Simulation summary

Q: What does r2SCAN meta-GGA give for PdLu2Si3 [#194]?
A: The mass density is 8.27 g/cm^3, the formation energy with respect to competing phases is -28 meV atom⁻¹, the cohesive energy (E_coh) is 5.32 eV atom⁻¹ and the electronic DOS g(E_F) is 0.27 per eV per atom.

Q: What does r2SCAN meta-GGA give for CsCo2S2 [I4/mmm]?
A: The mass density is 5.03 g/cm^3, the formation energy with respect to competing phases is 46 meV atom⁻¹, the cohesive energy (E_coh) is 3.93 eV atom⁻¹ and the electronic DOS g(E_F) is 0.45 per eV per atom.